| Crystal | Symmetry | Theory | Result |
|---|---|---|---|
| Mg2IrIn | P63/mmc | DFT-r2SCAN | field gradient Vzz (Ir) 7.05 ×10²¹ V/m²; field gradient's asymmetry (Ir) 0.00 |
| Ir2In2Ga | Immm | DFT-r2SCAN | field gradient Vzz (Ir) -22.0 ×10²¹ V/m²; field gradient's asymmetry (Ir) 0.36; quadrupole coupling size (Ir) 433 MHz; highest NQR line (Ir) 221 MHz |
| Y2PtGa3 | Cm | DFT-r2SCAN | field gradient Vzz (Pt) -12.3 ×10²¹ V/m²; field gradient's asymmetry (Pt) 0.98 |
| KBiHgBr6 | P312 | r²SCAN+rVV10 | field gradient Vzz (Hg) -0.40 ×10²¹ V/m²; field gradient's asymmetry (Hg) 0.00; quadrupole coupling size (Hg) 3.73 MHz; highest NQR line (Hg) 1.86 MHz |
| La5Ag | Cm | DFT-r2SCAN | field gradient Vzz (Ag) -5.23 ×10²¹ V/m²; field gradient's asymmetry (Ag) 0.10 |
| C14H26AuF6N10Ni2O4P | P-1 | r²SCAN+rVV10 | field gradient Vzz (Au) 53.4 ×10²¹ V/m²; field gradient's asymmetry (Au) 0.06 |
| Ca2RuIrGe2 | Ibam | DFT-r2SCAN | field gradient Vzz (Ir) -14.0 ×10²¹ V/m²; field gradient's asymmetry (Ir) 0.99; quadrupole coupling size (Ir) 277 MHz; highest NQR line (Ir) 160 MHz |
| Y2MgHf | P4/mmm | DFT-r2SCAN | field gradient Vzz (Y) -3.40 ×10²¹ V/m²; field gradient's asymmetry (Y) 0.00; field gradient Vzz (Mg) -0.33 ×10²¹ V/m²; field gradient's asymmetry (Mg) 0.00; quadrupole coupling size (Mg) 1.59 MHz; highest NQR line (Mg) 0.476 MHz |